Calculated properties

| compound | space group | system | method | remark | result |
|---|---|---|---|---|---|
| Y adatom on Al/Y-terminated D019 Al3Y(0001) | - | ideal cut | r2SCAN | this method missed its lab check on pure metals' adatoms; may include the magnetism of the slab's underside; uses lower magnetic states in which it wasn't relaxed; this ideal face wouldn't be stable in equilibrium | migration energy barrier 2.05 eV; effective diffusion barrier, formation energy plus migration barrier, stoichiometric crystal at 300 °C 2.43 eV; migration barrier counted from the lowest metastable state on its path 0.94 eV |
| VN | P-6m2 | H migration by the interstitial mechanism, no tunneling, in the fastest direction, along [001] | r2SCAN+rVV10 + harmonic transition-state theory on rescaled r2SCAN geometries and vibrations | not checked against measurements | base-10 logarithm of the diffusivity D (m²/s) at 100 °C -17.2; base-10 logarithm of the diffusivity D (m²/s) at 400 °C -11.9; base-10 logarithm of the diffusivity D (m²/s) at 800 °C -9.4; Arrhenius activation energy Ea of diffusion at 400 °C 0.89 eV; log₁₀ of the diffusivity prefactor in m²/s at 400 °C -5.2 |
| H transfer from adsorbed cyclo[C(CH₂)CHCHCHCH] to the Si-terminated PtSi(011) surface (indexed with b < a < c) to form adsorbed cyclo[C(CH)CHCHCHCH] | - | - | harmonic transition-state theory on RPBE//rev-vdW-DF2 | - | log10 kf(200 °C) in s⁻¹ -3.2; log10 kf(300 °C) in s⁻¹ -0.3; log10 kf(400 °C) in s⁻¹ 1.8; base-10 logarithm of the per-site reverse rate constant in s⁻¹ at 300 °C and unit coverages 2.1; log₁₀ of the surface reaction probability per collision from the gas phase at 300 °C -4.8 |
| single Ru atom on suspended pristine single-layer 1H-WSe₂, 4% biaxial tension applied | - | - | r2SCAN+rVV10 | not checked against measurements | through-plane migration barrier across the sheet from the deepest site 1.07 eV |
| reaction Ru(cymene)(tmm)* → Ru(CH2C(CH)CH2)(cymene)* + H* on Ru(0001) precovered with 10.1 H per nm² | - | 1.59 nm² cell, cymene: p-cymene, tmm: trimethylenemethane | rev-vdW-DF2 | the search may have missed a lower arrangement of the layer | C-H separation at the saddle point for the dissociating bond 1.58 Å; modulus of the imaginary harmonic frequency of the transition structure on a rigid slab 788 cm-1; q_Bader(ads) at the TS -0.03 e; ΔZPE‡ (forward) -0.14 eV |
| 4H-silicon carbide | - | interstitial Au, net spin 1 μB at charge 0 and 0 μB at charge -1, in a metastable form at charge 0 | HSE06 | one charge is never the lowest (negative U) | trap level Et − Ev (-1/0) 2.16 eV; trap depth Ec − Et (-1/0) 0.98 eV |
| Cu₂O(100) slab with 5.6 bridge-bonded OH per nm² (native Cu oxide model) | - | reaction O-H* + SiMe3(NMe2) → O-SiMe3* + HNMe2 (SiMe3(NMe2) = (dimethylamino)trimethylsilane), 1.43 nm² cell, gas at 10 Pa | transition-state theory on HSE06-D3(BJ)//r2SCAN+rVV10 | r2SCAN+rVV10 missed its lab check on sticking probabilities | Arrhenius parameter Ea for the rate constant from the adsorbed state at 250 °C 0.97 eV; log10 of the surface reaction rate constant relative to the adsorbed state, k in s⁻¹, T = 250 °C 2.6; log10(k_rev/s⁻¹) at 250 °C -5.2; log10 of the probability of reaction per gas-surface collision at 250 °C -5.8 |
| free-standing fluorite-type CeO₂ (Fm-3m) nanosheet with (110) faces and 8 cation layers | - | with 2 H2O taken up on each face per 42 Å² cell | r2SCAN+rVV10 | not checked against measurements; sensitive to the arrangement of H; the k-mesh can miss a band edge | average bulk-based EA of the two surfaces 3.58 eV |
| neutral Mg atom interacting with a neutral K atom in vacuum | - | lowest electronic state found, relative to the separate atoms | scalar-relativistic Hartree-Fock | not checked against measurements | interatomic potential at 0.4 Å 1103.3 eV; interatomic potential at 0.45 Å 806.7 eV; interatomic potential at 0.5 Å 595.0 eV; interatomic potential at 0.6 Å 344.4 eV; interatomic potential at 0.7 Å 216.3 eV; interatomic potential at 0.8 Å 146.1 eV |
| a-Si₃N₄ with 4.3 NH₂/nm² and 4.3 NH/nm² | - | etch step (*N)3SiF + HF(g) → (*N)2SiF2 + *NH (HF breaking the Si-N back bond), at the Si that starts bonded to F at 1.60, N at 1.73, N at 1.76 and N at 1.78 Å, whose 1.78 Å bond breaks, 1.16 nm² cell | r2SCAN+rVV10 | one patch of a glass that a learned potential made; one site of one small amorphous model; the surface is metastable, as it has a lower form | calculated pre-reaction bandgap of the thin slab with surface states 3.88 eV; calculated thin-slab band gap including surface states at the transition state 3.97 eV |
| baddeleyite-type hafnia | - | substitutional N impurity at the O site complexed with a substitutional Mg impurity at the Hf site, charge +2, spin 1/2, on the O site with 3 Hf at a mean 2.08 Å, about C1 symmetry, nucleus: Hf with 7 O at 2.04 to 2.25 Å, 3.06 Å from the atom with the most spin | HSE06 | the isotropic part lacks core polarization | ¹⁷⁷Hf Fermi contact hyperfine interaction 26.2 MHz; axial hyperfine constant b of hafnium-177 with A∥ = a + 2b 3.08 MHz |
| bare Mo(110) | - | C atom (in C2H5Zn; bonded to 2 H, C and Zn) of the adsorbed product of the step ZnEt2 → ZnEt* + Et*, coverage 0.89 per nm² | r2SCAN on r2SCAN+rVV10 geometries | the product may have lower forms; a charge-transfer final state, so the main line may lie higher | Bader charge on core-ionised C, counting the hole's positive charge -1.13 e; Bader electrons gained by the adsorbate upon core-hole creation (overestimates the charge transfer) 0.70 |